DFT results

RPBE gives body-centered cubic Mo a change in relaxed volume from rev-vdW-DF2's of 2.6 %.